DFT results

| Formula | Symmetry | Method | Average DOS within approximately ±0.4 eV of the Fermi level [states/eV per atom] | Maximum zone-centre vibrational frequency of the computational cell [1/cm] |
|---|---|---|---|---|
| FeGe (iron germanide) | Pm-3m | rVV10 | 0.620 | 271.3 |